Computed values

Q: What does r2SCAN+U give for monoclinic K6Fe2O5 (No. 8)?
A: The formation energy is -1.49 eV/atom.

Task: estimate the r2SCAN result for BaCa2LaIr (P4/mmm).
Answer: absorption of a small sphere in water (400 to 700 nm) 26 μm²/μm³ and absorption of a small sphere in water (700 to 1350 nm) 8.1 μm²/μm³

Task: estimate the r2SCAN result for hexagonal MoPd3Pt3 (No. 176).
Answer: field gradient Vzz (Mo) -2.47 ×10²¹ V/m², field gradient's asymmetry (Mo) 0.00, quadrupole coupling size (Mo) 1.31 MHz, highest NQR line (Mo) 0.394 MHz, field gradient Vzz (Pd) 4.00 ×10²¹ V/m² and field gradient's asymmetry (Pd) 0.38

Q: What does r2SCAN give for tetragonal VCrRh (No. 129)?
A: The plasma frequency is 3.59 eV, the rms Fermi velocity is 3.25 ×10⁵ m/s, the resistivity times mean free path is 14.4 ×10⁻¹⁶ Ω m², the lowest plasma frequency is 1.37 eV, the highest plasma frequency is 4.28 eV and the resistivity times mean free path along best axis is 10.0 ×10⁻¹⁶ Ω m².

Task: estimate the r2SCAN+rVV10 result for monoclinic Tl3Bi2NpS6 (No. 12).
Answer: energy above hull 10 meV/atom, cohesive energy 3.79 eV/atom, density 7.49 g/cm³ and formation energy with spin-orbit coupling -0.721 eV/atom

Task: estimate the r2SCAN result for orthorhombic NaLiLa2S4 (No. 74).
Answer: formation energy -2.09 eV/atom

Task: estimate the r2SCAN+U result for rhombohedral double perovskite lanthanum nickel manganese oxide.
Answer: Curie temperature 258 K, mean field temperature 381 K, Curie Weiss temperature 355 K, magnon bandwidth 179 meV, spin wave stiffness 152 meV Å² and exchange stiffness 2.6 pJ/m
Measurements on La2NiMnO6 (B-site ordered perovskite) find a Curie temperature of 280 K. Measurements on La2NiMnO6 (double perovskite) find a Curie-Weiss temperature of 274 K (ceramic, Curie-Weiss fit).

Q: What does r2SCAN give for Ba2NiH6 (Cmce)?
A: The field gradient Vzz (Ba) is -0.35 ×10²¹ V/m², the field gradient's asymmetry (Ba) is 0.34, the quadrupole coupling size (Ba) is 1.98 MHz, the highest NQR line (Ba) is 1.01 MHz, the field gradient Vzz (Ni) is 1.86 ×10²¹ V/m² and the field gradient's asymmetry (Ni) is 0.50.

Q: What does r2SCAN give for CaAl2O4 (P21)?
A: The distance to the next valence band is 0.00 eV.

Q: What does r2SCAN+U give for orthorhombic CsFeF3 (No. 65)?
A: The magnetic moment is 0.00 μB/atom.
In experiments on CsFeF3 (6H, P63/mmc), the saturation moment per atom is 0.262 μB.

Q: What does r2SCAN give for cubic MgVRuIr (No. 216)?
A: The interband ε2 (0.5 eV) is 20, the interband ε2 (0.75 eV) is 20, the interband ε2 (1 eV) is 25, the interband ε2 (1.25 eV) is 33, the interband ε2 (1.5 eV) is 47 and the interband ε2 (2 eV) is 53.

Task: estimate the r2SCAN result for monoclinic CaAgSn2S4 (No. 10).
Answer: electrons per atom (filled shells, Ag 4d) 9.8, band centre from the Fermi level (filled shells, Ag 4d) -3.78 eV, electrons per atom (filled shells, Sn 5s) 1.8, band centre from the Fermi level (filled shells, Sn 5s) -5.78 eV, electrons per atom (filled shells, Sn 5p) 1.7 and electrons per atom (filled shells, S 3p) 4.9